Computed values

Q: What does optB88-vdW//rev-vdW-DF2 give for the reaction Ir(EtCp)(cod)* + H* → Ir(cod)* + EtCpH* on Si-terminated IrSi(011) (axes b < a < c) (EtCpH: 1-ethylcyclopentadiene, cod: 1,5-cyclooctadiene) (remark: this method puts whole depositions too far uphill)?
A: The reaction energy (each species adsorbed separately) is -2.26 eV.

Q: What does rev-vdW-DF2 give for decomposition of adsorbed CH3OH to adsorbed CH3 and adsorbed OH on Al/Rh-terminated RhAl(110) (remark: not checked against measurements)?
A: The reaction energy (each species adsorbed separately) is -0.62 eV.